Ga1 Ir2 Ti1 (Fm3̄m) by HSE -> ΔE_f -0.88 eV per atom